DFT results

The reaction Zn-O + H2O → Zn-OH + H-O of one molecule with one Zn-O bond in ZnSnO3 with an amorphous structure (at one 1.98 Å bond picked for a low product, with the attacked Zn bonded to 5 O, and the leaving O to 2 Zn and 2 Sn at angles of 94°, 102° and 108° to the bond, with the molecule beside it, before it reacts) was studied in r2SCAN+rVV10 (remark: a learned potential made the glass), where its distance from the attacked Zn to the leaving O equals 2.04 Å, its distance from the attacked Zn to the molecule's O equals 2.76 Å, its distance from the molecule's O to the transferred H equals 0.99 Å and its distance from the leaving O to the transferred H equals 3.36 Å.

The reaction Zn-O + CH3OH → Zn-OCH3 + H-O of one molecule with one Zn-O bond in InGaZnO4 with an amorphous structure (at one 1.97 Å bond picked for a low transition state, with the attacked Zn bonded to 4 O, and the leaving O to 2 Zn and 2 In at angles of 84°, 113° and 166° to the bond, with the molecule beside it, before it reacts) was studied in r2SCAN+rVV10 (remark: a learned potential made the glass; other bonds change too), where its distance from the attacked Zn to the leaving O equals 2.08 Å, its distance from the attacked Zn to the molecule's O equals 2.58 Å, its distance from the molecule's O to the transferred H equals 1.05 Å and its distance from the leaving O to the transferred H equals 1.47 Å.